DFT results

Ti₂Nb₂WRu₃ (space group I4mm) by r2SCAN => density of states within about 0.4 eV of the Fermi energy 0.528 states/eV per atom, relative energy taking the P4mm atomic ordering with 17% unlike-species pairs as zero -20.15 meV per atom
CdAt₂ (space group I4̄2d) by PBEsol => Debye temperature from elastic wave velocities 81.12 K
Ca₅S₄Se (space group C2/m) by PBEsol (remark: without LO-TO splitting) => highest phonon wavenumber at q = 0 (without LO–TO splitting) 275 cm-1
La₆BiSbO₆ (space group Cm) by PBEsol => hole effective mass (harmonic mean over directions) 0.303 m_e
HfPo (space group P6₃/mmc) by PBEsol (remark: without LO-TO splitting) => highest phonon wavenumber at q = 0 (without LO–TO splitting) 141 cm-1
Fe5PtPdNi (space group Imma) by PBEsol+DMFT => calculated bandgap energy 0.00 eV
MgGeZn₄O₆ (space group P3) by PBEsol (remark: doubtful) => hole effective mass (harmonic mean over directions) 3.057 m_e
RuAl₂ (space group Fm3̄m), lattice parameters set to PtAl₂ values by LDA (VWN) => density of states within about 0.2 eV of the Fermi energy 0.432 states/eV per atom, mean magnitude of the group velocity on the Fermi surface 7.324 10⁵ m/s